Simulation summary

rhombohedral TlLi<sub>2</sub>BiCl<sub>6</sub> in R-3, No. 148
functional: SevenNet-0 (machine-learned potential)
lowest zone-center optical phonon frequency (negative if imaginary): 32.85 1/cm

hexagonal Mg<sub>6</sub>MnAs<sub>2</sub> in P-62m, No. 189, -0.75% strain applied along the [0001] axis
functional: TM
DOS within ~0.2 eV of E<sub>F</sub>: 0.523 states/eV per atom
spin polarization near E<sub>F</sub>: -57.68 %
maximum local spin moment: 3.609 Bohr magnetons
E<sub>strained</sub> − E<sub>unstrained</sub>: 0.189 meV/atom
uniaxial tensile stress (negative in compression): -0.488 GPa

tetragonal Sc<sub>5</sub>Pt<sub>4</sub>Sn in P4/mmm, No. 123
functional: MVS
DOS within ~0.2 eV of E<sub>F</sub>: 0.591 states/eV per atom

monoclinic Ni<sub>2</sub>AgS<sub>4</sub> in P2/m, No. 10, at the lattice parameters of Pt<sub>2</sub>AgS<sub>4</sub>
functional: DFT-r2SCAN
mean nearest-neighbor separation: 2.328 Å
mean radius of the first coordination shell around the nickel site: 2.327 Å

BaCaCuZn4Ge3 in No. 115
functional: PET-OMat-S (machine-learned potential)
volume per atom: 20.5 Å³/atom

KMnBr6 in R-3
functional: DFT-r2SCAN
maximum local spin moment: 3.213 Bohr magnetons

Ba3YZn4 in P4/mmm
functional: DFT-PBEsol
calculated energy gap: 0.00 eV

tetragonal YPdAl<sub>5</sub> in P4/mmm, No. 123
functional: DFT-PBEsol
stiffness matrix element C33: 195.8 GPa
stiffness matrix element C44: 59.07 GPa
polycrystalline Poisson's ratio ν (Hill average): 0.227
longitudinal wave speed c<sub>L</sub> in a polycrystal: 6.446 km s⁻¹
v<sub>t</sub> (polycrystal): 3.829 km s⁻¹
elastic Debye temperature θ<sub>D</sub>: 481.9 K

Hf6GeAs2 in P3
functional: DFT-PBEsol
volume per atom: 18.7 Å³/atom

orthorhombic Bi2Se3 in Pnma, +0.75% uniaxial strain along [010]
functional: PET-OMat-S (machine-learned potential)
E<sub>strained</sub> − E<sub>unstrained</sub>: 0.284 meV/atom
uniaxial tensile stress (negative in compression): 0.381 GPa

trigonal Li<sub>2</sub>Ti<sub>7</sub>Nb<sub>6</sub>O<sub>30</sub> in P3, No. 143, -1.5% strain applied along the [1-100] axis
functional: PET-OMat-S+D3(BJ) (machine-learned potential)
volume per atom: 11.9 Å³/atom

monoclinic Ru<sub>6</sub>Al<sub>4</sub>SiGe in C2/m, No. 12, uniaxial [100] strain of +1%, laterally clamped
functional: DFT-PBEsol
DOS within ~0.4 eV of E<sub>F</sub>: 0.573 states/eV per atom
E<sub>strained</sub> − E<sub>unstrained</sub>: 1.550 meV/atom
uniaxial tensile stress (negative in compression): 3.863 GPa